At the r2SCAN+rVV10 level, I6LiNb in No. 12 shows a m*_DOS,h of 2.1 m₀, an effective density of states in the valence band at 300 K of 7.7e+19 cm⁻³ and a splitting of the top two valence bands of 0.04 eV.

According to r2SCAN+rVV10, TlBrCl4 in C2/c has a m*_DOS,h of 7.0 m₀, an effective density of states in the valence band at 300 K of 4.6e+20 cm⁻³ and a splitting of the top two valence bands of 0.00 eV.

At the r2SCAN+rVV10 level, Au2GeTe2 in No. 14 shows a m*_DOS,h of 1.5 m₀, an effective density of states in the valence band at 300 K of 4.7e+19 cm⁻³ and a splitting of the top two valence bands of 0.00 eV.

At the r2SCAN+rVV10 level, TlBr3 in C2/m shows a m*_DOS,h of 5.1 m₀, an effective density of states in the valence band at 300 K of 2.9e+20 cm⁻³ and a splitting of the top two valence bands of 0.00 eV.